{"formula": "amorphous phase of In-Ga-Zn-O with 2:1:3 cation stoichiometry", "case": "13 non-hydroxyl O atoms (those within 4 Å of the defect) at interstitial H (charge -1; as a hydroxyl; nearest metals Zn at 2.5 Å, Ga at 2.7 Å, Zn at 2.7 Å, In at 2.9 Å and In at 2.9 Å)", "xc": "r2SCAN", "remark": "not checked against measurements; a learned potential made the glass; it may ionize in a larger cell; metals trap two of the electrons, and in HSE06 such forms are almost never as stable as charge +1; includes a lasting rearrangement of the glass; without the cell's charged background, about 0.2 eV higher per unit of positive charge", "average initial-state O 1s core-level binding energy shift relative to the same atoms in the defect-free structure [eV]": -0.16}
{"formula": "Si(001)-2×1 surface without adsorbates", "case": "band of the rock of SnH2 bonded to Ge (mixed with the torsion of SnH2 bonded to Ge; one mode per cell) at the reacting site after the step SnH4(g) → SnH3* + H* (at neighbouring atoms of two dimers in one row (bare Si and bare Ge)), slab model with a cell area of 2.4 nm²", "xc": "r²SCAN+rVV10", "remark": "not checked against measurements; the product may have lower forms", "IR intensity per cell from the dynamic dipole normal to the surface [km/mol]": 0.0}
{"formula": "Ga–P oxidation by H2O2(aq) in GaP modeled as the Ga(OH)2(H2O)-PH2 cluster", "case": "3 more waters included explicitly, 1 mol dm⁻³ etchant, oxidation proceeds stepwise", "xc": "PBE0-D3(BJ)/SMD//B3LYP-D4", "remark": "this method missed its lab check; includes the metal's uptake of water; the metal may hold too few waters", "first transition-state Gibbs energy referenced to infinitely separated reactants (gallium–oxygen bond formation and 2 hydrogen transfers, 25 °C) [kJ mol⁻¹]": 29.9, "Gibbs free energy of the first intermediate (bond intact, new non-water ligand on the metal) relative to the separated reactants at 25 °C [kJ mol⁻¹]": -2.6, "Gibbs free energy of the second transition state (H transfer) relative to the separated reactants at 25 °C [kJ mol⁻¹]": 53.2, "G_rel of intermediate 2 after coordination of a new non-water ligand to the metal and before bond cleavage (25 °C, reference: separated reactants) [kJ mol⁻¹]": 24.5, "TS3 Gibbs energy relative to the separated reactants at 25 °C (P-O formation, Ga-P rupture, O-O rupture, H transfer) [kJ mol⁻¹]": 80.3}
{"formula": "molybdenum disilicide (MoSi2)", "sg": "I4/mmm", "case": "Mo-site vacancy (V_Mo)", "xc": "r2SCAN", "remark": "not checked against measurements; a lower path may exist; uses lower magnetic states in which it wasn't relaxed; an unusually large prefactor, for which the harmonic approximation is untested", "harmonic TST attempt frequency (Vineyard) for hops along c [THz]": 9100}
{"formula": "SiH3SiH2 on EtCp-covered Co/Si-terminated CoSi(100) (1.9 EtCp per nm²)", "case": "periodic surface cell of 1.56 square nanometres", "xc": "RPBE//rev-vdW-DF2", "remark": "the same calculation in rev-vdW-DF2 missed its lab check on clean surfaces; the clean surface's cell may differ in width", "ΔΔE_ads vs. clean surface (positive = weaker binding) [eV]": 0.27}
{"formula": "a shorted capacitor of polar (Pca21) Hf0.5Zr0.5O2 (001) between W(110) electrodes", "case": "8 cation planes thick, ordered alloy, bcc W strained to fit the film, single domain, polarization counted from cubic fluorite, with Ge in place of all the outermost cations at its top interface, polarized toward the top interface", "xc": "LDA on r²SCAN+rVV10 geometries", "remark": "not checked against measurements; an interface reacted", "Ez in the film (+z along the out-of-plane polarization) [MV/cm]": -0.1}
{"formula": "diamond-cubic germanium", "sg": "Fd-3m", "case": "Ga-S pair (Ga_Ge–S_Ge), at the measured lattice, charge 0, spin 1/2, about C3v symmetry, nucleus: Ga with 3 Ge at 2.43 Å and 1 S at 2.52 Å, part of the defect, 4.03 Å from the atom with the most spin", "xc": "HSE06", "remark": "the cell is far too small for this state; sensitive to the k-mesh; the isotropic part lacks core polarization", "A_iso(⁶⁹Ga) [MHz]": 15.4, "dipolar hyperfine coupling T(⁶⁹Ga) (A∥ = A_iso + 2T) [MHz]": 2.50}
{"formula": "anatase titanium dioxide", "sg": "I41/amd", "case": "N-on-O substitution (N_O), N↑ − N↓ equivalent to 0 μB at q = +7 and 1 μB at q = +6", "xc": "HISS", "remark": "it has rearranged away from the named sites; the same atoms are lower as another defect; one charge is never the lowest (negative U); an unsure charge correction; such barriers missed their lab check, and real ones can be far lower", "height of the crossing point above the initial-state minimum in the configuration coordinate diagram, electron capture at q = +7 [eV]": 0.07, "Marcus electron-capture barrier, q = +7 [eV]": 0.00}
{"formula": "step NH3* + Cl* → NH2* + HCl* on Ir(111) with a preadsorbed Cl coverage of 7.8 nm⁻²", "case": "periodic surface cell of 1.03 square nanometres", "xc": "optB88-vdW//rev-vdW-DF2", "remark": "not checked against measurements; the layer rearranges into a higher form than its reference, and a lower one may exist; the search may have missed a lower arrangement of the layer", "reaction energy E_rxn, non-interacting separate adsorbates [eV]": 1.47}
{"formula": "O dangling bond (backed by one Al) with added H near the interface of amorphous Al2O3 on monolayer WSe2", "case": "1.0 Å deep in a-Al2O3, measured from interface 2", "xc": "HISS", "remark": "one site in one model; shallow levels aren't counted; a lower structure may be missing", "stable charge state across the band gap of monolayer WSe2 [e]": 0.00}
{"formula": "amorphous phase of In-Ga-Zn-O with 2:3:1 cation stoichiometry", "case": "O atom (of those within 4 Å) whose 1s level changes most at an O vacancy (charge 0)", "xc": "HSE06 on r²SCAN geometries", "remark": "such values missed their lab check; a learned potential made the glass; some sites may ionize in a larger cell; some sites include a lasting rearrangement of the glass", "¹⁷O C_Q magnitude (mean of the 3 sites with 3 In and 1 Zn neighbors) [MHz]": 2.79, "¹⁷O C_Q magnitude (mean of the 5 sites with 1 In and 2 Ga neighbors) [MHz]": 5.30, "¹⁷O NQCC magnitude abs(C_Q), averaged over the 4 sites where it is bonded to 1 In, 1 Ga and 1 Zn [MHz]": 4.22}
{"formula": "molybdenum (Mo)", "sg": "Im-3m", "case": "ordered alloy with In substituting for 1 of 16 Mo atoms, Mo15In cell in Pm-3m, no net charge, uniaxial-stress tension in [100], other stress components zero", "xc": "r2SCAN", "true axial stress σt under 1% tensile strain [GPa]": 3.22, "true axial stress σt under 2.5% tensile strain [GPa]": 7.69, "true axial stress σt under 5% tensile strain [GPa]": 14.1, "true axial stress σt under 7.5% tensile strain [GPa]": 19.2, "true axial stress σt under 10% tensile strain [GPa]": 22.8, "true axial stress σt under 11.2% tensile strain [GPa]": 23.5}
{"formula": "rutile germanium dioxide", "sg": "P42/mnm", "case": "Al-N pair (Al_Ge–N_O), charge +1, spin 1/2, about C1 symmetry, nucleus: Ge with 6 O at 1.82 to 2.03 Å, 2.78 Å from the atom with the most spin", "xc": "r²SCAN on HSE06 geometries", "remark": "this charge is never the stable one", "⁷³Ge NQCC (eQV_zz/h) [MHz]": 20.9, "net unpaired spin inside the atomic Voronoi polyhedron [electrons]": 0.009}
{"formula": "unfunctionalized RuO2(110)", "case": "ordered monolayer of the amine C6H7N (R-NH2 → RNH2*, R = phenyl)", "xc": "r²SCAN+rVV10 on rev-vdW-DF2 geometries", "remark": "this kind of calculation missed its lab check; r2SCAN+rVV10's magnetism here may be an artefact; at one density or more, without spin, though the layer may be magnetic", "most stable coverage by energy per molecule (among 2.55, 3.4 and 5.1) [molecules/nm²]": 2.55}
{"formula": "β-ZrF4(100) + 1 ZrF4 unit", "case": "ligand transfer F* + SOCl2 → Cl* + SOFCl, which hands Cl to the added Zr atom (originally bonded to 6 F), in-plane supercell area: 1.54 nm2", "xc": "transition-state theory on HSE06-D3(BJ)//r²SCAN+rVV10", "remark": "r2SCAN+rVV10 missed its lab check on barriers; a higher saddle may lie on the way; the barrier may be largely the molecule's release from another site", "log10 of the gas-surface reaction rate per open site in s⁻¹ at 1 Torr and 150 °C, gas phase as the initial state": -5.5, "log10 of the gas-surface reaction rate per open site in s⁻¹ at 1 Torr and 250 °C, gas phase as the initial state": -4.4, "log10 of the gas-surface reaction rate per open site in s⁻¹ at 1 Torr and 350 °C, gas phase as the initial state": -3.6, "log10 k (k in s⁻¹) at 150 °C, starting from the adsorbed state": -3.4, "log10 k (k in s⁻¹) at 250 °C, starting from the adsorbed state": -0.2, "log10 k (k in s⁻¹) at 350 °C, starting from the adsorbed state": 1.9}
{"formula": "indium gallium oxide (amorphous, 1 In per 1 Ga)", "case": "Ga atom (bonded to 5 O at 1.82 to 2.32 Å), melt-quench model no. 8, without defects", "xc": "r²SCAN with semicore states", "remark": "such values missed their lab check; a learned potential made the glass", "C_Q(⁷¹Ga) [MHz]": 21.4}
{"formula": "C-type yttrium oxide", "case": "F-Zr pair (F_O–Zr_Y), charge -1, spin 1/2, on the Y site with 6 O at a mean 2.28 Å, about C1 symmetry, nucleus: Y with 6 O at 2.24 to 2.39 Å, 3.77 Å from the atom with the most spin", "xc": "HSE06", "net unpaired spin inside the atomic Voronoi polyhedron [electrons]": 0.145, "s-orbital spin population in the atom's PAW sphere [electrons]": 0.006, "local p-channel spin population (PAW-sphere projection) [electrons]": 0.022, "atomic d spin population ρd (PAW sphere) [electrons]": 0.067, "atomic f spin population ρf (PAW sphere) [electrons]": 0.004}
{"formula": "Be+Hf co-substituted GaN in the zinc blende structure (cation site fractions: Be 16.7%, Hf 16.7%)", "case": "fully relaxed, single Ga32Be8Hf8N48 SQS", "xc": "r2SCAN", "remark": "not checked against measurements; sensitive to the k-mesh or electronic state", "energy relative to the wurtzite-type (B4) structure [meV per formula unit]": 21.9}
{"formula": "gaseous CHF=CF", "case": "name: 1,2-difluorovinyl radical", "xc": "G0W0@ωB97X-D3(BJ)//ωB97X-D3(BJ)", "remark": "not checked against measurements", "ionisation energy of occupied level 1, counted from the highest, degenerate levels grouped [eV]": 10.6, "ionisation energy of occupied level 2, counted from the highest, degenerate levels grouped [eV]": 10.9, "ionisation energy of occupied level 3, counted from the highest, degenerate levels grouped [eV]": 11.6, "ionisation energy of occupied level 4, counted from the highest, degenerate levels grouped [eV]": 14.9, "ionisation energy of occupied level 5, counted from the highest, degenerate levels grouped [eV]": 16.8, "ionisation energy of occupied level 6, counted from the highest, degenerate levels grouped [eV]": 17.7}
{"formula": "ordered Mg0.5Zn0.5Se", "sg": "P-4m2", "case": "Bi-on-Se substitution (Bi_Se), ordered alloy", "xc": "G0W0 from r²SCAN + r²SCAN+rVV10 relaxation energies", "remark": "spin-orbit coupling matters here, and is left out; the host's gap may be too narrow; not converged with the cell's size; not checked against measurements", "ε(0/1-) − Ev [eV]": 2.15}
{"formula": "gaseous Se(OiPr)2", "case": "name: diisopropoxoselenium", "xc": "ωB97M-V//ωB97X-D3(BJ)", "ΔE_relax (cation, neutral geometry → cation geometry) [eV]": -0.54}
{"formula": "zinc-blende ZnS", "sg": "F-43m", "case": "Zn-site vacancy (V_Zn), N↑ − N↓ equivalent to 1 μB at q = +1 and 0 μB at q = 0", "xc": "HSE06", "remark": "from an extrapolated curve; such values missed their lab check", "Franck–Condon energy EFC in final charge state +1, from the ground-state geometry of initial charge state 0 [eV]": 0.29, "Huang–Rhys factor in charge state +1, starting from the geometry of charge state 0": 17}
{"formula": "Pca2₁ ZrO2 with Ga on 3.12% and V on 3.12% of the cation sites", "case": "zero stress, single Zr30GaVO64 SQS, homogeneous polarization switching via the tetragonal phase", "xc": "r²SCAN+rVV10", "remark": "this method missed its lab check; real films switch at far lower fields", "homogeneous-switching coercive field from the path's steepest slope, forward [MV/cm]": 8.0, "Ec (intrinsic, max. path slope, backward) [MV/cm]": 6.6}
{"formula": "low-density amorphous InGaZnO4 (5.24 g/cm³)", "case": "O atom (neighbours In at 2.05 Å (which has 4 O), In at 2.08 Å (5 O), In at 2.13 Å (6 O)), pristine, quenched model 8, 1 eV broadening, energies calibrated against the measured ZnO peak", "xc": "LAK with a full core hole on r²SCAN geometries", "remark": "not checked against measurements; a learned potential made the glass", "absolute height of the 1st of 2 peaks in the oxygen K-edge absorption spectrum [Mb]": 0.99, "maximum cross-section σ_max of O K-edge absorption peak 2 of 2 [Mb]": 0.74}